When a full inhibitor layer of acetone (bound by acetone → C3H5O* + ½ H2) on clean TiN (100) facet (supercell area 1.78 nm², surface density 3.4 molecules per nm²) is calculated with r²SCAN+rVV10, the mean C-Ti bond length to the surface is 2.54 angstrom, the mean O-Ti bond length to the surface is 1.97 angstrom, the Bader charge of the largest adsorbed moiety of a molecule, averaged over the molecules is -0.64 e and the Δμ_z of the cell relative to the uninhibited surface, with z along the outward normal and positive meaning positive end outward is -0.52 e Å.